| Compound | System | Functional | Remark | Result |
|---|---|---|---|---|
| V_O defect in amorphous InGaZnO₄ generated with a cooling rate of 3 K/ps | simulation cell of 168 atoms, sample ID 8, Fermi level at the conduction band bottom, energies vs. ½O₂ | DD-PBE0 | a learned potential made the glass; not checked against measurements; corrected for the glass's own relaxation | E_form (q = +2, most stable site) 2.92 eV |
| missing oxygen atom in amorphous Ga-Zn oxide with an Ga-to-Zn atomic ratio of 2:1 | simulation cell of 168 atoms, sample ID 6, Fermi level at the conduction band bottom, energies vs. ½O₂ | HSE06 (relaxed in HSE06) | a learned potential made the glass; not checked against measurements | E_form (q = +2, most stable site) 3.93 eV |
| an O vacancy in amorphous In-Ga-Zn oxide (In:Ga:Zn = 1:3:6) | 154-atom sample no. 2, Fermi level at the conduction band minimum, against ½O2 | hybrid DFT (HSE06) | a learned potential made the glass; not checked against measurements | E_form (q = 0, most stable site) 2.63 eV |
| H_i in a-In-Ga-Zn-O (In:Ga:Zn = 10:1:1) | simulation cell of 177 atoms, sample ID 1, Fermi level at the conduction band bottom, energies vs. ½H₂ | HSE06 (relaxed in HSE06) | a learned potential made the glass; not checked against measurements | E_form (q = +1, most stable site) -1.85 eV; formation energy E_f at the most favorable site for charge -1, with the -1 state restricted to the hydride 0.87 eV |